## Ni2FeSe4 (C2/m)
r²SCAN results
magnetisation: 0.17 T
spin polarisation at Fermi level: -63 %

## thallium gallium chromium telluride Tl3GaCr2Te6 (C2/m, No. 12)
r²SCAN+rVV10 results
sizes of spin moments (with spin-orbit coupling, Cr): 3.22 μB
net spin moment (with spin-orbit coupling): 6.01 μB per formula unit

## Ca-Pd-Ga-Al compound Ca2Pd3Ga4Al (P-4m2, No. 115)
r²SCAN results
mean Bader charge (Ca): 1.42 e
mean Bader charge (Pd): -1.09 e
mean Bader charge (Ga): -0.19 e
mean Bader charge (Al): 1.17 e

## Y-Ru-Rh compound Y3RuRh2 (P4/mmm, No. 123)
r²SCAN results
interband ε2 (0.5 eV): 73
interband ε2 (0.75 eV): 46
interband ε2 (1 eV): 28
interband ε2 (1.25 eV): 17
interband ε2 (1.5 eV): 15
interband ε2 (2 eV): 10

## Fr-K-Na-Bi compound FrKNaBi (P-3m1, No. 164)
r²SCAN+rVV10 shifted to the HSE06 gap results
refractive index at long wavelengths: 2.94
electronic permittivity: 8.65
refractive index at 589 nm: 2.91
birefringence at long wavelengths: 0.206
birefringence at 589 nm: 0.273
onset of direct absorption at 1 per μm: 0.56 eV

## Hf-Ti-Al compound HfTi3Al3 (P63/m, No. 176)
r²SCAN results
elastic constant (C11): 207 GPa
elastic constant (C12): 71.7 GPa
elastic constant (C13): 79.1 GPa
elastic constant (C33): 205 GPa
elastic constant (C44): 74.3 GPa

## potassium thallium plutonium fluoride KTl2PuF6 (P-1, No. 2)
r²SCAN+U results
electrons per atom (filled shells, Pu 6d): 1.0
band centre from the valence band top (filled shells, Pu 6d): -6.11 eV
electrons per atom (filled shells, Pu 5f): 5.2
band centre from the valence band top (filled shells, Pu 5f): -0.64 eV
electrons per atom (filled shells, F 2p): 5.6
band centre from the valence band top (filled shells, F 2p): -5.31 eV

## Ba-Eu compound BaEu (P4/nmm, No. 129)
r²SCAN results
mean Bader basin volume (Ba): 55.0 Å³
mean Bader basin volume (Eu): 54.1 Å³

## V-Ni compound V4Ni5 (I4/mmm, No. 139)
r²SCAN results
permittivity at 633 nm (ε1): 2.3
permittivity at 633 nm (ε2): 40

## YSbO3 (R3m)
r²SCAN results
nearest neighbours (Sb–O): 1.98 Å
nearest neighbours (Y–O): 2.19 Å

## barium hexafluorogermanate (BaGeF6) (R-3, No. 148)
HSE results
calculated band gap: 8.71 eV

## Sr6Bi2AsP (P21/c, No. 14)
r²SCAN+rVV10 results
electrons per atom (filled shells, As 4p): 5.0
band centre from the valence band top (filled shells, As 4p): -0.97 eV
electrons per atom (filled shells, P 3p): 5.0
band centre from the valence band top (filled shells, P 3p): -1.08 eV